Computed values

K2USnSe4 (P2/m); r2SCAN+rVV10; U–Se nearest-neighbor distance: 2.80 Å; Sn–Se nearest-neighbor distance: 2.99 Å; K–Se nearest-neighbor distance: 3.23 Å
CsLiPbCl4 (P21/m); r2SCAN+rVV10; Li–Cl nearest-neighbor distance: 2.28 Å; Pb–Cl nearest-neighbor distance: 2.84 Å; Cs–Cl nearest-neighbor distance: 3.29 Å
Fe4Ni15Sn (P4/mmm); DFT (r2SCAN); Fe–Ni nearest-neighbor distance: 2.46 Å; Ni–Ni nearest-neighbor distance: 2.46 Å; Ni–Sn nearest-neighbor distance: 2.52 Å
MnAu6Sn (C2/m); DFT (r2SCAN); Au–Au nearest-neighbor distance: 2.84 Å; Mn–Au nearest-neighbor distance: 2.87 Å; Au–Sn nearest-neighbor distance: 2.93 Å
Y(HF)(BF4)2F (P21/m); DFT (r2SCAN); H–F nearest-neighbor distance: 0.96 Å; B–F nearest-neighbor distance: 1.35 Å; Y–F nearest-neighbor distance: 2.15 Å
Ba2AgTe (Cmcm); r2SCAN+rVV10; Ag–Ag nearest-neighbor distance: 2.96 Å; Ba–Te nearest-neighbor distance: 3.43 Å
Zn2TiF8 (C2/m); DFT (r2SCAN); Ti–F nearest-neighbor distance: 1.87 Å; Zn–F nearest-neighbor distance: 1.95 Å
BaLaAuSe3 (P21/m); r2SCAN+rVV10; Au–Se nearest-neighbor distance: 2.66 Å; La–Se nearest-neighbor distance: 2.96 Å; Ba–Se nearest-neighbor distance: 3.29 Å
Cr2Ni3Rh3 (Pmmm); DFT (r2SCAN); Ni–Ni nearest-neighbor distance: 2.56 Å; Cr–Rh nearest-neighbor distance: 2.57 Å; Ni–Rh nearest-neighbor distance: 2.58 Å
Ba2Sr3Si4 (P21/c); DFT (r2SCAN); Si–Si nearest-neighbor distance: 2.35 Å; Sr–Si nearest-neighbor distance: 3.22 Å; Ba–Si nearest-neighbor distance: 3.41 Å
La4FeGa3O12 (P-1); r2SCAN+U; Ga–O nearest-neighbor distance: 1.97 Å; Fe–O nearest-neighbor distance: 2.01 Å; La–O nearest-neighbor distance: 2.41 Å
Gd2FeC2 (C2/m); DFT (r2SCAN); Fe–C nearest-neighbor distance: 1.87 Å; Gd–C nearest-neighbor distance: 2.40 Å
K2Ag2TiS4 (C222); r2SCAN+rVV10; Ti–S nearest-neighbor distance: 2.30 Å; Ag–S nearest-neighbor distance: 2.52 Å; K–S nearest-neighbor distance: 3.30 Å
La4PdAl12 (Im-3m); DFT (r2SCAN); Pd–Al nearest-neighbor distance: 2.63 Å; Al–Al nearest-neighbor distance: 2.89 Å; La–Al nearest-neighbor distance: 3.16 Å
Ba3Rh (C2/m); r2SCAN+rVV10; Ba–Rh nearest-neighbor distance: 3.02 Å
CsTlI2 (P4/mmm); r2SCAN+rVV10; Tl–I nearest-neighbor distance: 3.69 Å; Cs–I nearest-neighbor distance: 3.86 Å
alpha-Ti(HAsO4)2·H2O; r2SCAN+rVV10; H–O nearest-neighbor distance: 0.97 Å; As–O nearest-neighbor distance: 1.67 Å; Ti–O nearest-neighbor distance: 1.93 Å
SrMg2Au2Ge2 (R-3m); DFT (r2SCAN); Au–Ge nearest-neighbor distance: 2.59 Å; Mg–Au nearest-neighbor distance: 2.75 Å; Sr–Ge nearest-neighbor distance: 3.31 Å
C25H31O2Rh (P1); r2SCAN+rVV10; H–C nearest-neighbor distance: 1.08 Å; C–O nearest-neighbor distance: 1.27 Å; C–C nearest-neighbor distance: 1.38 Å; Rh–O nearest-neighbor distance: 2.03 Å
BaSr2RhO5 (Immm); DFT (r2SCAN); Rh–O nearest-neighbor distance: 1.91 Å; Sr–O nearest-neighbor distance: 2.47 Å; Ba–O nearest-neighbor distance: 2.90 Å
RbYCoCl6 (C2); r2SCAN+U+rVV10; Co–Cl nearest-neighbor distance: 2.46 Å; Y–Cl nearest-neighbor distance: 2.63 Å; Rb–Cl nearest-neighbor distance: 3.23 Å
GdCu2O4 (I41/a); DFT (r2SCAN); Cu–O nearest-neighbor distance: 1.88 Å; Gd–O nearest-neighbor distance: 2.41 Å
Sr3Mg2Ga4 (C2/m); DFT (r2SCAN); Ga–Ga nearest-neighbor distance: 2.67 Å; Mg–Ga nearest-neighbor distance: 2.77 Å; Sr–Ga nearest-neighbor distance: 3.25 Å
Nb9Ni4Ge (I4/mcm); DFT (r2SCAN); Ge–Ge nearest-neighbor distance: 2.52 Å; Nb–Nb nearest-neighbor distance: 2.52 Å; Ni–Ni nearest-neighbor distance: 2.52 Å
BaPdO3 (P63cm); DFT (r2SCAN); Pd–O nearest-neighbor distance: 2.01 Å; Ba–O nearest-neighbor distance: 2.73 Å
Ca3HfSi2O9 (P21/c); DFT (r2SCAN); Si–O nearest-neighbor distance: 1.60 Å; Hf–O nearest-neighbor distance: 1.99 Å; Ca–O nearest-neighbor distance: 2.32 Å
Ag6InBr12 (R-3); r2SCAN+rVV10; Ag–Br nearest-neighbor distance: 2.63 Å; In–Br nearest-neighbor distance: 2.68 Å
YIn4 (Imma); DFT (r2SCAN); In–In nearest-neighbor distance: 2.92 Å; Y–In nearest-neighbor distance: 3.27 Å
CsSrInBr6 (P312); r2SCAN+rVV10; In–Br nearest-neighbor distance: 2.70 Å; Sr–Br nearest-neighbor distance: 3.03 Å; Cs–Br nearest-neighbor distance: 3.56 Å
Sr2Ir4Sn3Bi (P-4m2); DFT (r2SCAN); Ir–Sn nearest-neighbor distance: 2.63 Å; Ir–Bi nearest-neighbor distance: 2.70 Å; Sr–Sn nearest-neighbor distance: 3.47 Å
LaY2Bi3 (P-3m1); r2SCAN+rVV10; Y–Bi nearest-neighbor distance: 3.17 Å; La–Bi nearest-neighbor distance: 3.28 Å
CaLa5Pt6 (Immm); DFT (r2SCAN); La–Pt nearest-neighbor distance: 3.06 Å; Ca–Pt nearest-neighbor distance: 3.22 Å